DFT results

compound, space group, case, method, remark, maximum power factor divided by relaxation time at 300 K [×10¹⁰ W/(m K² s)], maximum power factor divided by relaxation time at 600 K [×10¹⁰ W/(m K² s)], maximum power factor divided by relaxation time at 900 K [×10¹⁰ W/(m K² s)]
AuAgTe4, "P2/c, No. 13", n-type carriers, r2SCAN+SOC, "The undoped crystal's own electrons and holes change the coefficient by 10 μV/K or more up to 10¹⁹ per cm³ at 300 K, up to 10²⁰ at 600 K and up to 10²⁰ at 900 K, and the second set's often at heavier doping and lower temperature too. Those values, of which some even have their sign reversed, hang on the overlap, and on giving electrons and holes the same relaxation time. r2SCAN can close a real gap. HSE06 gives these bands a gap of 0.05 eV", 11, 33, 49
CsHSi2O5, Pnma, electrons, r2SCAN+SOC, -, 2.9, 8.5, 15